Computed values

gas-phase dissociation GeMeBr3 → GeBr3 + CH3 by PBE0-D3(BJ)//ωB97X-D3(BJ) (remark: not checked against measurements) -> BDE(0 K) 3.07 eV
amorphous In-Ga oxide (In:Ga = 1:5), O atom (bonded to 1 In and 2 Ga; 3.74 Å from the defect) at interstitial H (charge +1; as a hydroxyl; nearest metals Ga at 2.5 Å, Ga at 2.5 Å, Ga at 2.7 Å, Ga at 2.8 Å and Ga at 3.1 Å) by LAK on r²SCAN geometries (remark: such values missed their lab check; a learned potential made the glass) -> C_Q(¹⁷O) -4.41 MHz
B-Ta2O5, Cd(Ta), chemical potentials referenced to the elemental phases by rev-vdW-DF2 with HSE06 band edges (remark: not checked against measurements) -> formation energy with the Fermi level at midgap 8.57 eV, q minimizing the formation energy E_f(q) at EF = Eg/2 above the VBM -3 e
Sb in place of one Al atom 1.1 Å below the Al-terminated Al3Ta(110) surface, Sb relaxes off the site by r²SCAN+rVV10 on rescaled rev-vdW-DF2 geometries (remark: the same calculation in rev-vdW-DF2 missed its lab check on pure metals) -> Sb-on-Al defect formation energy E_f (chemical potentials: gas-phase SbH3 − 3/2 H2 for Sb, elemental solid for Al) -0.50 eV, ΔE_seg (this site minus the equivalent site at 4.0 Å depth) -1.13 eV